We ran r2SCAN on Cd_Al in τ-manganese aluminum (1 out of 16) (remark: doubtful) and found that its net spin moment of the cell is 45.31 μB.
We ran PBEsol on neutral v_Rh in orthorhombic MoRhP (molybdenum rhodium phosphide) (space group Pnma) (supercell of 24 atoms) and found that its density of states within about 0.4 eV of the Fermi level is 0.571 states/eV per atom.
We ran optPBE-vdW on Ta3ReSe8 (space group Imm2) and found that its density of states within about 0.4 eV of the Fermi level is 0.389 states/eV per atom.
When monoclinic TiHf3S4Se4 (space group Pm) is calculated with rVV10, the volume is 23.6 Å³ per atom.
We ran r2SCAN on tetragonal intermetallic WOs2Ga (space group P4/mmm) and found that its density of states within about 0.4 eV of the Fermi level is 0.550 states/eV per atom.
We ran optPBE-vdW on Nb_Pd in L12 Cu3Pd (1 out of 8) and found that its density of states within about 0.4 eV of the Fermi level is 0.451 states/eV per atom.
We ran PBEsol on the (11-20) surface of rhombohedral Ti2Hf2C3N (space group R-3m) (d_slab = 7.9 Å) and found that its work function is 3.71 eV.
When tetragonal intermetallic Zr2ZnIn (space group P4/mmm) is calculated with PBEsol, the lowest optical phonon at the zone centre (negative if imaginary) is 98.11 cm⁻¹.
When the (110) surface of orthorhombic Bi3NaO4Br2 (space group Amm2) (d_slab = 3.9 Å) is calculated with r2SCAN, the theoretical smallest direct gap is 3.183 eV.
When a (110) surface slab of Au8Sb (gold antimonide) (ca. 13 Å thick) is calculated with EV93, the density of states within about 0.2 eV of the Fermi level is 0.381 states/eV per atom.
When neutral v_Te in trigonal Pt3TeS3Se2 (space group P3m1) (pure-element reservoirs, 36-atom supercell) is calculated with SevenNet-0 (machine-learned potential) (remark: doubtful: it includes the strain energy of another functional's geometry), the formation energy is -0.13 eV.
When the (110) surface of tetragonal intermetallic PdNi3 (space group P4/mmm) (d_slab = 3.6 Å) is calculated with r2SCAN, the density of states within about 0.2 eV of the Fermi level is 1.145 states/eV per atom, the spin polarisation near the Fermi level is -70.66 % and the largest spin moment on one atom is 0.879 μB.
We ran PBEsol on Ge_B in rhombohedral Ga2SrB2O7 (space group R32) (1 out of 8) and found that its theoretical gap between filled and empty levels is 0.810 eV.
When the (100) surface of monoclinic intermetallic Pt2NiCu3 (space group C2/m) (d_slab = 11.7 Å) is calculated with GAM, the work function is 4.67 eV.
We ran r2SCAN on the (110) surface of tetragonal intermetallic Hf5Mn4Ru (space group P4/mmm) (d_slab = 4.4 Å) and found that its magnetic moment is 1.03 μB per atom.
When tetragonal Y2ScInN (yttrium scandium indium nitride) (space group P4/mmm) is calculated with PET-MAD-S 1.6 (machine-learned potential), the volume is 21.0 Å³ per atom.
When an ultrathin sheet of monoclinic Pt2VS4Te2 (space group C2/m) (thickness 1 layer) is calculated with rVV10, the formation energy is -0.30 eV per atom.
When the (11-20) surface of hexagonal Co2Mn2SiGe (space group P-6m2) (d_slab = 4.0 Å) is calculated with PBEsol, the density of states within about 0.2 eV of the Fermi level is 0.978 states/eV per atom, the spin polarisation near the Fermi level is -0.14 % and the largest spin moment on one atom is 2.526 μB.
We ran r²SCAN+D3(BJ)-ATM on the (100) surface of tetragonal Y5SnS4 (yttrium tin sulfide) (space group I4/m) (d_slab = 13.3 Å) and found that its surface energy is 0.99 J/m².
We ran r²SCAN0 on tetragonal cadmium indium oxide (space group I41/amd) and found that its theoretical widest gap near the Fermi level is 3.697 eV and its theoretical gap between filled and empty levels is 3.697 eV.
We ran r2SCAN on Hg_Al in cubic iron monoaluminide (space group Pm-3m) (doped with 6.25% mercury) (remark: doubtful: the cells may be in different spin or electronic states, so their differences needn't come from the stated change) and found that its density of states within about 0.4 eV of the Fermi level is 0.889 states/eV per atom and its spin polarisation near the Fermi level is -61.72 %.
When Au_Pd in trigonal ScPdP (scandium palladium phosphide) (space group P31m) (1 out of 9) is calculated with rMS-RPBEl (remark: doubtful: the average over energy may be far from the value at the Fermi level itself, and can even change the other way), the density of states within about 0.4 eV of the Fermi level is 0.206 states/eV per atom.
When neutral v_Rh in tetragonal SrRh4P3 (strontium rhodium phosphide) (space group P4/mmm) (pure-element reservoirs, 32-atom supercell) is calculated with rVV10 (remark: doubtful: it includes the strain energy of another functional's geometry), the formation energy is 1.50 eV.
When Al_Fe in beta-ferrous sulphate (1 out of 8) is calculated with r2SCAN, the theoretical widest gap near the Fermi level is 0.984 eV and the theoretical gap between filled and empty levels is 0.000 eV.
We ran vdW-DF2 on neutral v_In in orthorhombic intermetallic Ca5Cu2In (space group Fmmm) (supercell of 32 atoms) and found that its density of states within about 0.4 eV of the Fermi level is 0.766 states/eV per atom.
When tetragonal Zr2TaGe2 (zirconium tantalum germanide) (space group P4/mbm) is calculated with BEEF-vdW, the formation energy is -0.69 eV per atom.
We ran PBEsol+D3(BJ) on the (100) surface of NpAl4 (space group Imma) (8.8 Å film) (remark: not the ground state; doubtful) and found that its magnetic moment is 0.83 μB per atom.
We ran HSE06 on a neutral Ti vacancy (next to 3 Ni, 7 Si and 2 Ti) in HfTi3Ni3Si5 (space group Pm) (24-atom cell) and found that its density of states within about 0.4 eV of the Fermi level is 0.456 states/eV per atom.
When monoclinic intermetallic RhNi3Pt (space group Cm) is calculated with r2SCAN, the density is 12.72 g/cm³, the mean distance to the nearest neighbour is 2.533 Å, the lattice constant a is 8.133 Å, the lattice constant b is 3.667 Å, the lattice constant c is 5.776 Å and the β of the conventional cell is 134.0 °.
We ran r2SCAN on a neutral Ag-on-Ca antisite in CaAg4P2 (space group P42/mnm) (28-atom cell) and found that its density of states within about 0.4 eV of the Fermi level is 0.183 states/eV per atom.
When the (010) surface of monoclinic Al2GaPSb2 (space group Cm) (d_slab = 8.4 Å) is calculated with PET-OMAD-S+D3(BJ) (machine-learned potential), the surface energy is 0.91 J/m².
We ran r2SCAN on TiTa2Nb2C4 (space group Cm) and found that its volume is 12.2 Å³ per atom.